Ga3PAs2 [Cm], -2.4% uniaxial strain along [001] by DFT-PBE → energy relative to the unstrained cell 4.051 meV/atom, uniaxial stress, positive in tension -2.278 GPa
monoclinic PtRuGeSi [P21, no. 4], (010)-plane biaxial strain: -0.75% by DFT-PBE → energy relative to the unstrained cell 1.204 meV/atom, mean in-plane stress, positive in tension -1.732 GPa
trigonal Zn2HgMgS4 [P3m1, no. 156], (0001)-plane biaxial strain: +1.2% by PET-OMat-S (machine-learned potential) → energy relative to the unstrained cell 2.197 meV/atom, mean in-plane stress, positive in tension 1.256 GPa
rutile-type ZrO2 [P42/mnm], -1% biaxial strain in the (001) plane by DFT-PBEsol → energy relative to the unstrained cell 2.984 meV/atom, mean in-plane stress, positive in tension -3.480 GPa
tetragonal Ta2Se8I [I422, no. 97], +1.6% biaxial strain in (001), no Poisson relaxation by DFT-PBE → energy relative to the unstrained cell 0.815 meV/atom, mean in-plane stress, positive in tension 0.497 GPa
Ge5Si3 [P3m1], -0.8% uniaxial strain along [1-100] by SevenNet-0 (machine-learned potential) → energy relative to the unstrained cell 0.327 meV/atom, uniaxial stress, positive in tension -0.595 GPa
monoclinic Ti2ZrHfO8 [Pm, no. 6], +1.6% biaxial strain in (001), no Poisson relaxation by DFT-PBE → energy relative to the unstrained cell 6.951 meV/atom, mean in-plane stress, positive in tension 3.840 GPa
2H-carborundum, (0001)-plane biaxial strain: +1.5% by DFT-PBE → energy relative to the unstrained cell 8.196 meV/atom, mean in-plane stress, positive in tension 8.247 GPa
CoNi3GeSi3 [Pm], -1% biaxial strain in the (001) plane by DFT-PBEsol → energy relative to the unstrained cell 2.395 meV/atom, mean in-plane stress, positive in tension -3.176 GPa
WMoO6 [Pmm2], +1.5% uniaxial strain along [001], other dimensions held by DFT (LDA) → energy relative to the unstrained cell 2.421 meV/atom, uniaxial stress, positive in tension 3.444 GPa
monoclinic Zn2Mg5O7 [C2/m, no. 12], (100)-plane biaxial strain: +1.5% by rigid-ion Morse (force field) → energy relative to the unstrained cell 4.405 meV/atom, mean in-plane stress, positive in tension 4.891 GPa
tetragonal Zn4CdSe5 [I-4m2, no. 119], shear strain of +2.25% between the [110] and [001] directions by PET-MAD-S 1.6 (machine-learned potential) → energy relative to the unstrained cell 1.288 meV/atom, shear stress 0.765 GPa
HfTaNbZrO8 [Cmm2], +3% uniaxial strain along [100], other dimensions held by PET-OMat-S (machine-learned potential) → energy relative to the unstrained cell 12.58 meV/atom, uniaxial stress, positive in tension 10.01 GPa
tetragonal Cu2ZnSnS4 (copper zinc tin sulphide) [I-42m, no. 121], -3% [001] uniaxial strain, lateral dimensions fixed by MACE-MPA-0 (machine-learned potential) → energy relative to the unstrained cell 5.015 meV/atom, uniaxial stress, positive in tension -2.694 GPa
tetragonal SnPb6Se7 [I4/mmm, no. 139], +2% [001] uniaxial strain, lateral dimensions fixed by MACE-MPA-0 (machine-learned potential) → energy relative to the unstrained cell 3.390 meV/atom, uniaxial stress, positive in tension 1.740 GPa
orthorhombic TiSO5 [Pnma, no. 62], +2% [010] uniaxial strain, lateral dimensions fixed by CHGNet 0.3.0 (machine-learned potential) → energy relative to the unstrained cell 2.399 meV/atom, uniaxial stress, positive in tension 2.898 GPa
monoclinic V3Ti3C2N4 [C2/m, no. 12], (001)-plane biaxial strain: +1.2% by PET-OMat-S (machine-learned potential) → energy relative to the unstrained cell 4.315 meV/atom, mean in-plane stress, positive in tension 6.016 GPa
rhombohedral Ru4Ge3Si [R3, no. 146], (11-20)-plane biaxial strain: +2% by PET-MAD-S 1.6 (machine-learned potential) → energy relative to the unstrained cell 9.845 meV/atom, mean in-plane stress, positive in tension 5.499 GPa
chalcopyrite magnesium silicon nitride [I-42d, no. 122], +1.6% [001] uniaxial strain, lateral dimensions fixed by DFT-PBEsol → energy relative to the unstrained cell 1.650 meV/atom, uniaxial stress, positive in tension 3.101 GPa
zinc-blende ZnO, +3% [111] uniaxial strain, lateral dimensions fixed by Tersoff (force field) → energy relative to the unstrained cell 7.161 meV/atom, uniaxial stress, positive in tension 6.435 GPa
tetragonal Zn5Se4Te [I-4m2, no. 119], +2% biaxial strain in (100), no Poisson relaxation by PBE+D3(BJ) → energy relative to the unstrained cell 8.080 meV/atom, mean in-plane stress, positive in tension 2.569 GPa
rhombohedral Al3Ga2N5 [R3m, no. 160], shear strain of +1.5% between the [11-20] and [1-100] directions by SevenNet-l3i5 (machine-learned potential) → energy relative to the unstrained cell 0.948 meV/atom, shear stress 1.833 GPa
tetragonal Al5Ga2InN8 [P-42m, no. 111], (001)-plane biaxial strain: -0.5% by DFT-PBE → energy relative to the unstrained cell 0.508 meV/atom, mean in-plane stress, positive in tension -1.264 GPa
cubic spinel cadmium indium oxide, (110)-plane biaxial strain: -1% by DFT-PBE → energy relative to the unstrained cell 1.851 meV/atom, mean in-plane stress, positive in tension -2.010 GPa